tetragonal Au1 Fe1 O2 (No. 92) by PBEsol+DMFT at 600 K with no U on the anions → photon energy at which an insulator's DMFT absorption coefficient reaches 5 μm⁻¹ 2.8 eV, α_DMFT(λ = 633 nm) 0.0 per μm, 633 nm optical reflectivity within DMFT 17 %, Eg (paramagnetic, DMFT optics) 2.0 eV, solar absorptance αs of the 200 nm insulating film (DMFT) 21 %
triclinic Nb3 O8 V3 (No. 2) by r2SCAN+DMFT at 600 K with no U on the anions → photon energy at which an insulator's DMFT absorption coefficient reaches 5 μm⁻¹ 1.4 eV, solar absorptance αs of the 200 nm insulating film (DMFT) 66 %, α_DMFT(λ = 633 nm) 23.8 per μm, 633 nm optical reflectivity within DMFT 34 %, Eg (paramagnetic, DMFT optics) 1.3 eV
cubic Al1 Co2 Rh3 S8 (No. 212) by r2SCAN+DMFT at 600 K with no U on the anions → photon energy at which an insulator's DMFT absorption coefficient reaches 5 μm⁻¹ 1.2 eV, solar absorptance αs of the 200 nm insulating film (DMFT) 77 %, α_DMFT(λ = 633 nm) 23.8 per μm, 633 nm optical reflectivity within DMFT 39 %